First-principles data

We ran DFT (r2SCAN) on RbLi2YCl6 in R-3 (+1.8% shear strain between [0001] and [1-100]) and found that its E$_{strain}$ is 0.164 meV atom⁻¹ and its shear component of the stress tensor is 0.100 GPa.
We ran SevenNet-l3i5 (machine-learned potential) on PdIn$_{2}$ in Fm$\bar{3}$m (remark: without LO-TO splitting) and found that its top zone-centre optical mode is 124 cm-1.
We ran PET-OMat-S (machine-learned potential) on RuPtNiSi3 in R3m, rhombohedral and found that its C$_{11}$ is 150.2 GPa, its C$_{12}$ is 146.3 GPa, its C$_{13}$ is 107.2 GPa, its C$_{33}$ is 188.3 GPa and its C$_{44}$ is 52.29 GPa.
We ran DFT (r2SCAN) on Cs$_{3}$RbAu$_{2}$Bi$_{2}$ in Pm and found that its lowest q = 0 optical phonon frequency ν$_{opt}$ (minus sign if imaginary) is 17.05 cm-1.
When VCrB$_{2}$ in Amm2 (at p = 10 GPa) is calculated with DFT (r2SCAN) (remark: without LO-TO splitting), the top zone-centre optical mode is 844 cm-1.
When PdNi$_{2}$AgSn$_{2}$ in Cmmm ((100) biaxial strain, ε$_{∥}$ = +2.4%, ε$_{⊥}$ = 0) is calculated with HSE12s, the calculated band gap E$_{g}$ is 0.0 eV.
When In$_{4}$Te$_{2}$SeS in R3m is calculated with N12, the calculated direct band gap is 0.360 eV.
When ZrSn$_{2}$GeO$_{8}$ in I$\bar{4}$ is calculated with MACE-MPA-0 (machine-learned potential), the lowest q = 0 optical phonon frequency ν$_{opt}$ (minus sign if imaginary) is 51.60 cm-1.
When ordered Hf$_{0.5}$Zr$_{0.5}$Mo in Fm$\bar{3}$m (lattice parameters set to HfTaMo$_{2}$ values) is calculated with hybrid DFT (HSE06) (remark: doubtful: the average over energy may be far from the value at the Fermi level itself, and can even change the other way), the near-Fermi-level density of states (DOS, window half-width ≈ 0.2 eV) is 1.345 states/eV per atom.
When YAu2Si2 in I4/mmm is calculated with hybrid DFT (HSE06) (remark: without LO-TO splitting), the top zone-centre optical mode is 485 cm-1.
We ran hybrid DFT (HSE06) on Ta$_{4}$NiIr$_{7}$ in C2/m and found that its calculated band gap E$_{g}$ is 0.0 eV.
When Pd$_{2}$In$_{3}$ in P$\bar{3}$m1 (uniaxial [11$\bar{2}$0] strain of -1%) is calculated with DFT (r2SCAN) (remark: doubtful: the k-mesh, or the interpolation on it, may be too coarse; without LO-TO splitting), the top zone-centre optical mode is 175 cm-1.
When H$_{2}$InBr$_{5}$ in P1 is calculated with r2SCAN+D3(BJ), the largest normal-mode wavenumber at the simulation cell's Brillouin-zone center is 2389 cm-1.
When diyttrium carbide in P6$_{3}$/mmc is calculated with WC (remark: doubtful: it includes the strain energy of another functional's geometry), the E$_{form}$ is -0.3 eV/atom.
We ran hybrid DFT (HSE06) on Ga$_{2}$Al$_{3}$Sb$_{3}$As$_{2}$ in Imm2 and found that its calculated direct band gap is 1.354 eV and its reciprocal of the direction-averaged inverse hole effective mass is 0.264 m0.
When Ga3BN2P2 in P-4m2 is calculated with DFT-LDA, the lowest q = 0 optical phonon frequency ν$_{opt}$ (minus sign if imaginary) is 119.1 cm-1.